Simulation summary

| compound | symmetry | case | theory | remark | result |
|---|---|---|---|---|---|
| Si(100)-(2×1), with one Cl on each dimer atom | - | O atom (in C2HF3O2; bonded to H and C) of reacted CF3COOH (inserted into a surface Si-Si bond), coverage 0.85 per nm² | r2SCAN on r2SCAN+rVV10 geometries | other products may be lower | ground-state Bader charge of O -1.22 e; Bader charge of O with the core hole (hole charge included) -0.76 e; Bader electron gain ΔN of the adsorbate in response to core ionization (overestimates the transferred charge) 0.26 |
| the gas-phase reaction Ga(NMe2)3 + HF → GaF(NMe2)2 + HNMe2 | - | - | transition-state theory on PBE0-D3(BJ) | not checked against measurements; the reactants first form a complex; the barrier from the reactants' complex may be much higher; at the collision or kT/h limit | log10 of the pseudo-first-order rate coefficient (s⁻¹) at 300 °C under 100 Pa of the co-reactant 6.9 |
| ZB Ga₀.₇₅Sc₀.₂₅N containing 8.33% lanthanum (cation basis) | - | 0 GPa, Ga₃₂Sc₁₂La₄N₄₈ quasirandom supercell, single configuration | r2SCAN+rVV10 | - | Ga effective coordination number 4.0; average bond length of Ga 1.969 Å; Sc effective coordination number 4.0; average bond length of Sc 2.078 Å; La effective coordination number 4.0; average bond length of La 2.335 Å |
| bare Mo(110) | - | reaction Mo(cht)(CO)3 → Mo(cht)(CO)2* + CO* (Mo(cht)(CO)3 = tricarbonyl(cycloheptatriene)molybdenum), 1.12 nm² cell | r2SCAN+rVV10 | this method missed its lab check on barriers; a higher saddle may lie on the way; the adsorbed molecule has a nearly broken bond | E_a from the adsorbed state 0.34 eV |
| amorphous In-Ga-Zn oxide (In:Ga:Zn = 1:3:2) | - | Ga atom (bonded to 4 O; 2.97 Å from the defect) at interstitial H (charge +1; as a hydroxyl; nearest metals Zn at 2.5 Å, In at 2.5 Å, Ga at 2.5 Å, Zn at 2.6 Å and In at 2.7 Å) | DFT (r2SCAN) | such values missed their lab check; a learned potential made the glass | ⁷¹Ga C_Q 26.4 MHz; asymmetry parameter η of the electric field gradient tensor 0.16 |
| Y in place of Hf at the 180° domain wall on (010) in polar orthorhombic (Pca21) Hf0.5Zr0.5O2 | - | with the tetragonal pattern kept and the polar layers in register, cations ordered in planes that alternate along c, charge -1, defect at (0, 0, 0) of the non-polar parent's cell, one defect per 53 Å² of wall | PBEsol on r2SCAN+rVV10 geometries | not checked against measurements; uncorrected for its images' field, which can attract the wall | magnitude of the energy change of the defect from one domain to the other 0.000 eV |
| freestanding (101)-oriented tetragonal HfO₂ (P42/nmc) thin film with a thickness of 6 cation layers | - | indexed on a 3.6 × 3.6 × 5.2 Å cell, bare, doped with 1 Ti for Hf per 45 Å² cell, dopants in the second cation layer | r2SCAN+rVV10 | not checked against measurements; the doped film is only metastable | dopant solution energy (rutile TiO₂ consumed, monoclinic HfO₂ formed) 0.126 eV per Ti; vacuum-level offset of the doped film minus that of the undoped film (dopant-side face relative to the opposite face) 0.01 eV |
| bare (0001) face of ruthenium | - | reaction Hf(MeCp)2Me(OMe) → C14H19HfO* + H* (by C-H scission; Hf(MeCp)2Me(OMe) = methoxo(methyl)bis(methylcyclopentadienyl)hafnium) at a full inhibitor layer of trimethoxy(propyl)silane (bound by Si(nPr)(OMe)3 → SiC6H15O3* + ½ H2; 1.9 per nm²), 1.57 nm² slab cell, gas phase at 10 Pa | transition-state theory on optB88-vdW//r2SCAN+rVV10 | not checked against measurements; with estimated vibrations | Arrhenius activation energy at 250 °C, relative to the adsorbed state 2.09 eV; base-10 logarithm of the unimolecular rate constant from the adsorbed state in s⁻¹ at 250 °C -9.6; base-10 logarithm of the reactive sticking coefficient, 250 °C -19.8 |
| hydroxylated (-111) face of monoclinic-phase HfO₂ with singly coordinated OH at 2.3 nm⁻², bridging OH at 2.3 nm⁻² and molecular H₂O at 2.3 nm⁻² | - | band of the O-H stretch of OH bonded to Hf (3 modes per cell), 1.3 nm² per periodic cell | DFT-PBEsol | such values missed their lab check in r2SCAN+rVV10 | intensity-weighted ⟨ν̃_harm⟩ 3692 cm-1 |
| CoSi | P2₁3, No. 198 | random vacancies on the Co sublattice, defect-to-lattice-site ratio 6.2:100, corresponding to 12% of the cobalt positions | DFT-PBEsol | - | shortest Co–Co distance 2.64 Å; minimum Co–Si nearest-neighbor distance 2.22 Å; shortest Si–Si distance 2.51 Å |
| C11b CuZr₂ | - | r²SCAN geometry | r2SCAN with spin–orbit coupling | the lattice has imaginary phonons at 295 K in one or more functionals | ballistic conductance per unit area across the (001) plane 0.352 ×10¹⁵ S/m²; ballistic conductance per unit area across the (100) plane 0.508 ×10¹⁵ S/m²; ballistic conductance per unit area across the (110) plane 0.491 ×10¹⁵ S/m²; ballistic conductance per unit area across the (101) plane 0.499 ×10¹⁵ S/m²; ballistic conductance per unit area across the (111) plane 0.491 ×10¹⁵ S/m² |
| an adlayer of CH3C on Si-terminated PtSi(011) (axes b < a < c) | - | 1.58 nm² cell | optB88-vdW//rev-vdW-DF2 | not checked against measurements; the surface itself rearranges; at best metastable in rev-vdW-DF2 | average formation energy per adsorbed species at 5.1 per square nanometre, relative to CH₄ and H₂ in the gas phase 2.39 eV; average formation energy per adsorbed species at 8.2 per square nanometre, relative to CH₄ and H₂ in the gas phase 2.51 eV |
| gaseous [AlMe2Cl]2 | - | - | PBE0-D3(BJ) | - | distance from the central Al to the ligand C atom 1.941 Å; distance from the central Al to the ligand Cl atom 2.314 Å; IAO charge on the central Al 1.04 e; QTAIM charge on the central Al 2.34 e; M···M distance (M = central atom) 3.250 Å |
| diamond-cubic Ge | Fd-3m, No. 227 | P at a substitutional site paired with interstitial F, at the measured lattice, charge 0, atom: Ge with 1 F at 2.06 Å, 3 Ge at 2.46 Å and 1 P at 2.62 Å, 2.1 Å from the defect | r2SCAN ΔSCF | such values missed their lab check; one k-point can split like atoms by about 0.3 eV | ΔBE(Ge 2p) vs. defect-free bulk 0.26 eV; initial-state Ge 2p binding-energy shift with respect to the pristine crystal 0.10 eV; final-state relaxation contribution to the Ge 2p BE shift from the perfect-lattice value 0.16 eV |
| adsorbed Ag cluster of size n = 6 on Cu(111) | - | energetically best mounded or standing shape | r2SCAN+rVV10 | - | minimum Ag–Ag distance within the cluster 2.71 Å; shortest bond length to surface Cu 2.51 Å; Q_Bader of the cluster -0.12 e; net Hirshfeld spin moment of the cluster 0.0 μ_B; cluster/support interaction energy with the isolated cluster kept at its adsorbed geometry (positive for attraction) 8.17 eV |
| gaseous SiMe2(OSiH3) | - | name: dimethyl(siloxo)silicon | binary-encounter-Bethe (BEB) theory on Hartree-Fock orbitals with an ωB97M-V threshold | not checked against measurements | total electron-impact ionization cross section at 50 eV 13.5 Å²; total electron-impact ionization cross section at 70 eV 14.2 Å²; total electron-impact ionization cross section at 100 eV 13.7 Å²; total electron-impact ionization cross section at 200 eV 10.7 Å²; total electron-impact ionization cross section at 500 eV 6.19 Å²; total electron-impact ionization cross section at 1000 eV 3.73 Å² |
| gas-phase reaction SbBr2 → SbBr + Br | - | - | r2SCAN-D4//PBE0-D3(BJ) | - | bond dissociation energy at 298 K (as an enthalpy) 267.5 kJ/mol |
| gaseous InMe2(NMe2) | - | name: (dimethylamido)dimethylindium | binary-encounter-Bethe (BEB) theory on Hartree-Fock orbitals with an ωB97M-V threshold | not checked against measurements | ionization rate constant K_iz for Maxwellian electrons at T_e = 2 eV 8e-16 m³/s; ionization rate constant K_iz for Maxwellian electrons at T_e = 3 eV 4.8e-15 m³/s; ionization rate constant K_iz for Maxwellian electrons at T_e = 5 eV 2.7e-14 m³/s; ionization rate constant K_iz for Maxwellian electrons at T_e = 10 eV 1.3e-13 m³/s |
| quartz (O₂Si) | P3₂21, No. 154 | Zr atom occupying a Si lattice site paired with a vacant Si site, charge -1, spin 1/2, about C1 symmetry, nucleus: Si with 4 O at 1.59 to 1.71 Å, 2.43 Å from the atom with the most spin | hybrid DFT (HSE06) | the isotropic part lacks core polarization | smallest-magnitude principal value of the ²⁹Si hyperfine tensor 8.99 MHz; median-magnitude eigenvalue of A(²⁹Si) 10.1 MHz; largest-magnitude principal value of the ²⁹Si hyperfine tensor 11.2 MHz |
| RuHCl₃* + H* → RuCl₃* + H₂* on Al-terminated RuAl(100) | - | - | r2SCAN+rVV10//rev-vdW-DF2 | the same calculation in rev-vdW-DF2 missed its lab check; a stray imaginary mode, so a lower structure may lie near; a lower minimum lies just before the saddle; no saddle was found on the path | barrier along the proposed path, relative to the separately adsorbed reactants 1.31 eV |
| half-Heusler MgNiSb | - | - | r2SCAN with spin–orbit coupling | not checked against measurements | ballistic conductance per unit area across the (001) plane 0.687 ×10¹⁵ S/m²; ballistic conductance per unit area across the (110) plane 0.682 ×10¹⁵ S/m²; ballistic conductance per unit area across the (111) plane 0.725 ×10¹⁵ S/m²; mean ballistic G/A, averaged over all planes 0.699 ×10¹⁵ S/m² |
| clean NiSi(010) surface (indexed in Pnma with b as the shortest axis) | - | surface Si atom (bonded to 4 Ni, and to O of the adsorbate; level with the adsorbate-free surface's top heavy atom) beside reacted N2O (split into N2 (on Ni) and O (on Si)), adsorbed at a surface density of 0.89 × 10¹⁴ per cm² | r2SCAN on r2SCAN+rVV10 geometries | the thin slab distorts; the surface is metastable, as it has a lower form; other products may be lower | ground-state Bader charge of Si 1.14 e; Bader charge of Si with the core hole (hole charge included) 0.52 e |
| attack of OH⁻ on SiF₃-OSi(CH₃)₃ (a cluster representing a silylated oxide or low-κ dielectric film) that breaks the Si–O bond in water | - | explicit solvation by 3 further H2O, 1 mol dm⁻³ etchant, by an associative mechanism | PBE0-D3(BJ)/SMD//B3LYP-D4 | this method missed its lab check | Gibbs free energy barrier at 25 °C (largest rise from the reactants or any preceding minimum) 73.3 kJ/mol; log₁₀(k_TST/s⁻¹) per bond (25 °C, [etchant] = 1 M) -0.1 |
| aqueous-phase Br₂ oxidation of the SiH₂(SiH₃)-SiH₃ cluster model of Si at its Si-Si bond | - | one-step oxidation, [etchant] = 1 M, 3 extra explicit H2O | r2SCAN-D4/SMD//B3LYP-D4 | this method missed its lab check | ΔG_RC relative to isolated reactants (T = 25 °C) 32.8 kJ/mol; Gibbs energy of the transition state relative to the separated reactants (Si-Br forms, Si-O forms, Si-Si breaks and Br-Br breaks, 25 °C) 51.8 kJ/mol; free energy of the product complex with respect to the isolated reactants at 25 °C -270.6 kJ/mol |